crystal & space group & functional & mass per unit volume [g/cm³] & decomposition energy (negative if stable) [meV atom⁻¹] & crystal binding energy relative to isolated atoms [eV/atom] & density of states at the Fermi level [per eV per atom] \\
\hline
cubic CsBaPt4 & F-43m & r2SCAN+rVV10 & 13.78 & 55 & 5.06 & 0.30 \\